Computed values

Q: What does r2SCAN+rVV10 give for Hf4Fe2PdPtSb4 [I-4, no. 82] (remark: doubtful)?
A: The hole effective mass (harmonic mean over directions) is 1.242 m_e.

Q: What does GGA-PBEsol give for ordered Cd0.6Hg0.4S [Imm2, no. 44] (remark: doubtful: the gap is so narrow that the bands may be inverted)?
A: The hole effective mass (harmonic mean over directions) is 0.124 m_e.

Q: What does GGA-PBEsol give for La3GaAl4O12 [Cm, no. 8] (remark: doubtful)?
A: The hole effective mass (harmonic mean over directions) is 1.515 m_e.

Task: estimate the vdW-DF3-opt1 result for Cs6TeSO8F2 [F-43m, no. 216] (remark: doubtful).
Answer: hole effective mass (harmonic mean over directions) 4.210 m_e

Q: What does r2SCAN+rVV10 give for ordered Hf0.6Zr0.4SSe [Cm, no. 8]?
A: The hole effective mass (harmonic mean over directions) is 0.305 m_e.

Q: What does r²SCAN give for KLiCrO4 [I-4] (remark: doubtful)?
A: The hole effective mass (harmonic mean over directions) is 5.667 m_e.

Q: What does SG4 give for BaSeP2O8 [C2/m, no. 12] (remark: doubtful)?
A: The hole effective mass (harmonic mean over directions) is 2.581 m_e.

Q: What does rVV10 give for an ultrathin sheet of Cu2HfSe3 [P21/m, no. 11] (N = 2 layers)?
A: The hole effective mass (harmonic mean over directions) is 0.558 m_e.

Task: estimate the r²SCAN result for LaScVAsO8 [I-4m2] (remark: doubtful).
Answer: hole effective mass (harmonic mean over directions) 1.803 m_e

Q: What does r²SCAN give for Na4LiI5 [Immm]?
A: The hole effective mass (harmonic mean over directions) is 0.823 m_e.

Q: What does GGA-PBEsol give for BaSr2TaN3 [Amm2, no. 38] (remark: doubtful)?
A: The hole effective mass (harmonic mean over directions) is 1.165 m_e.

Task: estimate the r²SCAN result for Tl2ReCl2Br4 [C2/m, no. 12] (remark: not the ground state; doubtful).
Answer: hole effective mass (harmonic mean over directions) 1.988 m_e

Task: estimate the rVV10 result for ordered WS1.5Te0.5 [C2/m, no. 12].
Answer: hole effective mass (harmonic mean over directions) 0.824 m_e, arithmetic mean of the Voigt and Reuss shear moduli 34.04 GPa, Hill Young's modulus E_H 84.17 GPa and Hill-averaged Poisson ratio 0.236

Q: What does rev-vdW-DF2 give for ordered Sn0.5Ge0.5Se0.25S0.25Te0.5 [Pm, no. 6]?
A: The hole effective mass (harmonic mean over directions) is 0.220 m_e and the mixing energy relative to SnGeSTe and SnGeSeTe in the Pm structure is 5.392 meV/atom.

Task: estimate the r²SCAN result for BaCaCdPBi [Cmc21, no. 36].
Answer: hole effective mass (harmonic mean over directions) 0.169 m_e

Task: estimate the r2SCAN+D4 result for LaBiO2Te [I4mm, no. 107].
Answer: hole effective mass (harmonic mean over directions) 0.607 m_e

Task: estimate the mBJ result for Lu4Te3O4 [C2/m, no. 12] (remark: doubtful).
Answer: hole effective mass (harmonic mean over directions) 0.054 m_e

Task: estimate the HSE06 result for Ag2Al6As3PTe4 [Fmm2, no. 42].
Answer: hole effective mass (harmonic mean over directions) 0.647 m_e and mixing energy relative to AgAl3As2Te2 and AgAl3P2Te2 in the P-4m2 structure 0.883 meV/atom

Task: estimate the LDA result for Cs3ClBr2 [P-3m1, no. 164] (remark: doubtful).
Answer: hole effective mass (harmonic mean over directions) 1.995 m_e

Task: estimate the GGA-PBEsol result for Cs2GeCl5Br [I4mm, no. 107] (remark: doubtful).
Answer: hole effective mass (harmonic mean over directions) 1.384 m_e

Task: estimate the TASK result for BaNb2O6 [C2/m, no. 12] (remark: doubtful).
Answer: hole effective mass (harmonic mean over directions) 1.418 m_e

Q: What does LDA give for Cu2HPS4 [P1, no. 1] (remark: doubtful)?
A: The hole effective mass (harmonic mean over directions) is 1.033 m_e.

Q: What does HSEsol give for BaMnP2S8 [P-3, no. 147]?
A: The hole effective mass (harmonic mean over directions) is 0.997 m_e and the largest on-site spin moment is 3.535 μB.

Task: estimate the GGA-PBEsol result for Zr2Ni2GaSb [I-42d, no. 122] (remark: doubtful).
Answer: hole effective mass (harmonic mean over directions) 0.730 m_e

Task: estimate the r2SCAN+D4 result for Lu4SO7 [Cm, no. 8] (remark: doubtful).
Answer: hole effective mass (harmonic mean over directions) 2.510 m_e

Q: What does LDA give for Rb2ZnAsH [P21/m, no. 11] (remark: doubtful)?
A: The hole effective mass (harmonic mean over directions) is 1.804 m_e.

Task: estimate the r²SCAN result for LaZnPS [R-3m].
Answer: hole effective mass (harmonic mean over directions) 0.578 m_e

Task: estimate the PBEsol+D3(BJ) result for ordered In0.25Al0.75As0.5Sb0.5 [Cm, no. 8].
Answer: hole effective mass (harmonic mean over directions) 0.161 m_e

Task: estimate the mBJ result for Ag4Hg2SeSI4 [Cm].
Answer: hole effective mass (harmonic mean over directions) 3.637 m_e

Q: What does PBEsol+D3(BJ) give for an ultrathin sheet of MgI2 [P3m1, no. 156] (N = 2 layers)?
A: The hole effective mass (harmonic mean over directions) is 1.135 m_e.

Task: estimate the vdW-DF-C09 result for Hg6AsP3Cl4 [P1].
Answer: hole effective mass (harmonic mean over directions) 0.353 m_e

Q: What does GGA-PBEsol give for Zr2TiPd4Sb4 [I-42m, no. 121]?
A: The hole effective mass (harmonic mean over directions) is 0.576 m_e and the mixing energy relative to Zr3Pd4Sb4 and Ti3Pd4Sb4 in the I-42m structure is 5.579 meV/atom.